Cd7S6Se (space group P1, no. 1), point defect Hg_{Cd} (site 4 of 7), 1/14 substitution
functional: N12
substitution energy: 0.95 eV

Ti2Ni (space group Fd-3m, no. 227), point defect Ag_{Ti} (6-fold site), 1/16 substitution
functional: optB88-vdW
remark: doubtful: it includes the strain energy of another functional's geometry
substitution energy: 1.14 eV